Within r2SCAN with HSE06 band edges, the As(Mg) defect in MgAl2O4 spinel [Fd-3m, cubic] (optimal growth conditions for doping, As at 0 eV and Mg at -4.07 eV on a chemical-potential scale where the pure elements are 0) (remark: not checked against measurements) is found to have an E_form at the VBM (q = +2) of -3.53 eV, an E_form at the VBM (q = +1) of -0.89 eV, an E_form at the VBM (q = 0) of 3.87 eV, an E_form at the VBM (q = -1) of 9.62 eV and a formation energy (E_F = E_g/2) of 2.71 eV.
Within CCSD(T)//ωB97X-D3(BJ), the metathesis reaction PtCl2(CO)2 + AlI3 → PtClI(CO)2 + AlClI2 in the gas phase (remark: not checked against measurements) is found to have a ΔH_rxn at 298 K of -51.1 kJ/mol.
A Zn atom (bonded to 4 O; 3.81 Å from the defect) at interstitial H (charge +1; as a hydroxyl; nearest metals Ga at 2.4 Å, Zn at 2.5 Å, Ga at 2.7 Å, Ga at 3.4 Å and Zn at 3.5 Å) in low-density a-InGaZnO4 (ρ = 5.24 g/cm³) was studied in r2SCAN meta-GGA (remark: not checked against measurements; a learned potential made the glass; without the cell's charged background, about 0.2 eV higher per unit of positive charge; with the core hole its sign may differ), where its Zn 1s binding energy shift in the initial-state approximation, relative to the Zn mean in the pristine film equals 0.65 eV and its Zn 1s binding energy shift without final-state effects, relative to the same atom in the absence of the defect equals 0.01 eV.
the first transition state in the aqueous cleavage of the V-O bond of VO(OH)2-OVO(OH)2 (a cluster model of V2O5) by H2O2 (keeping its O-O bond) (3 further explicit waters, etchant at 1 mol/L, a path on which the metal first binds the new group; at this point: V-O forms) was studied in B3LYP-D4/C-PCM, where its V–O(leaving group) distance equals 1.847 Å, its unsigned wavenumber of the imaginary mode equals 71 cm-1, its length of the forming V–O bond equals 2.838 Å and its entering group–reaction centre–leaving group angle equals 72 degrees.
The Be(Hf) defect in monoclinic HfO2 (total spin moment of 0 μB in the 0 charge state and 1 μB in the -1 charge state, with a metastable structure in the -1 charge state) was studied in DD-r2SCAN (remark: it has rearranged away from the named sites; the same atoms are lower as another defect; one charge is never the lowest (negative U)), where its mass-weighted lattice relaxation ΔQ between the 0 and -1 charge states equals 6.14 amu^½ Å and its largest atomic displacement between the 0 and -1 charge states equals 0.89 Å.
the aqueous conversion of [Cu(C7H6N2)(OH)(H2O)4]⁺ (octahedral, doublet, ligand bound by 1 ring N, protonated at ring N) to [Cu(C7H6N2)(OH)(H2O)3]⁺ (square pyramidal, doublet, ligand bound by 1 ring N, protonated at ring N) (balanced by liquid water; ligand, in any protonation state: benzimidazole) was studied in r2SCAN-D4/SMD//B3LYP-D4 with no outer waters (remark: not checked against measurements), where its ΔG° at 25 °C equals -2.6 kJ/mol.
An inhibitor layer of ethanol (bound by EtOH → C2H5O* + ½ H2) on bare W(110) (1.48 nm² cell) was studied in optB88-vdW//r2SCAN+rVV10 (remark: r2SCAN+rVV10 missed its lab check on layers' densities and losses), where its saturation coverage, until sites run out or further molecules gain over 1.2 eV less than the first equals 6.7 molecules per nm².
isolated palladium atom on a free-standing hexagonal BN monolayer with a quadruple vacancy, formed by removing one N atom and the three atoms bonded to it was studied in rev-vdW-DF2 on r2SCAN+rVV10 geometries (remark: not checked against measurements; the top is a crossing of two electronic states; assumes that the spin changes freely; leaving the opening costs more), where its through-plane migration barrier across the sheet from the landing site equals 0.03 eV.